DFT results

DFT (r2SCAN) gives Fe at the C position in 3C-SiC [F4̄3m] (charge state +1, 1 unpaired electron, off-center Fe, resembling a vacancy-interstitial pair) a minimum principal value of the onsite force-constant tensor Φii of the iron atom of 9.7 eV/Å², a middle eigenvalue of the on-site force-constant matrix of Fe of 21.3 eV/Å² and an on-site IFC of Fe (stiffest axis) of 28.4 eV/Å².